the bilayer of WSSe (Se-W-S from the bottom) over WSSe (S-W-Se from the bottom) along the sliding path from AbA BcB to AbA CaC (compressive normal stress of 2 GPa across the layers, letters run bottom to top, capital letters denote anions) was studied in optB86b-vdW (remark: not checked against measurements; sensitive to the choice of valence shells), where its E_barrier for interlayer sliding equals 25.73 meV per unit cell, its energy barrier per unit area for interlayer sliding equals 2.845 meV/Å^2 and its ideal interlayer shear strength equals 768 MPa.
Within r2SCAN+rVV10, an unsupported 8-cation-layer Hf0.5Zr0.5O2 (011) slab cleaved from the antipolar Pbca phase (hkl relative to a 10.0 Å × 5.2 Å × 5.1 Å cell, alternating Hf and Zr cation planes, each surface covered with 6 H2O per 73 Å² cell) (remark: not checked against measurements; some molecules are loosely bound and turn easily; sensitive to the arrangement of H) is found to have a mean bond length of oxygen with 3 cation neighbours on the face of lower vacuum level E_vac of 2.12 Å, a ⟨q_Bader⟩ of O bound to 3 cations at the lower-E_vac surface of -1.31 e, an avg. bond length of OH bound to 1 cation (lower-E_vac face) of 2.17 Å, an average Bader charge q(OH) at sites with 1 nearest-neighbour cation on the face of lower vacuum level of -0.71 e, an average bond length of OH bonded to 2 cations on the surface with the lower vacuum level of 2.16 Å and a mean q_Bader of OH bound to 2 cations (face with lower E_vac) of -0.70 e.
A surface O atom (bonded to H and Si, and to Ti of the adsorbate; donating an H bond to O; 0.1 Å above the adsorbate-free surface's top heavy atom; one of 2 alike) beside intact adsorbed TiF4 on OH-terminated α-quartz SiO2(0001) with 9.7 OH nm⁻² as geminal silanols (coverage 0.70 × 10¹⁴ cm⁻²) was studied in HSE06 ΔSCF on r2SCAN+rVV10 geometries (remark: its lab check passed, but had no case like this), where its O 1s binding energy (referenced to the vacuum level of the adsorbate-free surface, calibrated to one measured line) equals 538.83 eV and its ΔE_B(O 1s) relative to the substrate line equals 0.85 eV.
Within r2SCAN+rVV10//rev-vdW-DF2, Ta(CH3)3(NH2)Cl2 adsorbed on the N termination of epsilon-TaN(10-11) (remark: the same calculation in rev-vdW-DF2 missed its lab check; a bond is so stretched that an adsorbate may be little more than its pieces; a pose with a barely broken bond is lower; some starts fell apart, so it may be short-lived) is found to have an E_form (ref. Ta(s), CH4(g), HCl(g), NH3(g), H2(g)) of -3.27 eV.
A Mg interstitial in rutile GeO2 (q = +2) was studied in HSE06, where its Mg-O bond length (2 nearest O atoms) equals 1.84 Å, its Mg–O stretching force constant for the 2 nearest O neighbors equals 14.4 eV/Å², its interatomic distance r(Mg–O) to the 3rd through 6th closest O atoms equals 2.03 Å and its spring constant for stretching between magnesium and the 3rd to 6th closest oxygen atoms equals 3.3 eV/Å².
Within RPBE at r2SCAN's lattice, an As-on-Ga antisite next to C replacing As in gallium arsenide GaAs (charge 0, C3v symmetry, local vibrational mode: the highest of 2, 2-fold degenerate) is found to have an ω_harm (64-site cell, 1 k-point) of 519 cm⁻¹.
The reaction WF6 → WF5* + F* (dissociative adsorption) on bare GaN(10-10) (0.99 nm² cell) was studied in r2SCAN+rVV10, where its d(W-N) of the new bond, product equals 1.91 Å and its d(F-Ga) of the new bond, product equals 1.76 Å.
the reaction Ru(C6H6)(chd)* → Ru(cyclo[CH2CHCHCHCHCH])(C6H6)* + H* on Al-terminated RuAl(100) precovered with 16.1 H per nm² (1.61 nm² cell, chd: 1,3-cyclohexadiene) was studied in harmonic transition-state theory on r2SCAN+rVV10//rev-vdW-DF2 (remark: the same calculation in rev-vdW-DF2 missed its lab check on clean surfaces' barriers; DFT didn't follow the whole path; may be too fast, as any rise to the separated fragments isn't counted), where its log10(k_f/s⁻¹) at 200 °C equals -7.9, its log10(k_f/s⁻¹) at 300 °C equals -4.2 and its log10(k_f/s⁻¹) at 400 °C equals -1.7.
Within HSE06 (partly with r2SCAN force constants) + T-matrix and Boltzmann transport, Sn replacing As in indium arsenide InAs (charge state +1, 2 unpaired electrons, free-carrier scattering neglected, defect concentration 1 × 10²⁰ cm⁻³, T = 300 K, RTA) (remark: the same calculation in r2SCAN missed its lab check on dopants that give free carriers; the defect's scattering is probably a little low; leaves out scattering by the defect's spin or reorientation; rough, as its electronic state depends on the k-points) is found to have a phonon frequency at 50% thermal conductivity accumulation of 0.82 THz and a phonon MFP at 50% thermal conductivity accumulation of 460 nm.
Within r2SCAN+rVV10, a single V adatom on monolayer WS2 is found to have a closest S separation at the energetically most favourable adsorption site of 2.31 Å, an adsorption height at the most stable site, measured from the clean surface's topmost atom of 1.35 Å, a Bader charge in the most favourable adsorption site of 0.97 e and an absolute Hirshfeld spin moment of the adatom at its most stable site of 3.28 μB.
Random substitution of tungsten by ruthenium in tungsten carbide WC (P-6m2, hexagonal) (concentration 24% on the tungsten sublattice, 11.8 per 100 sites overall) was studied in PBEsol, where its density equals 14.5 g/cm3 and its volume dilatation referred to a perfect lattice of as many sites (uncertain by no less than 0.5 percentage points) equals -1.6 %.
Within r2SCAN+rVV10, the band of the O-H stretch of weakly hydrogen-bonded OH bonded to two Al and Hf (2 modes per cell) at the reacting site before the step O-H* + (O)2HfCl2* → (O)3HfCl* + HCl (earlier: HfCl4 binds at O-H and loses Cl as HCl, then the grafted group loses Cl as HCl to another O-H) on hydroxylated alpha-Al2O3 (0001) carrying 15.3 × 10¹⁴ bridging OH/cm² (computational cell 1.4 nm² in area) (remark: such values missed their lab check in r2SCAN+rVV10) is found to have an intensity-weighted mean harmonic frequency of 3676 cm⁻¹ and a harmonic vibrational frequency upon H-to-D isotopic substitution of 2676 cm⁻¹.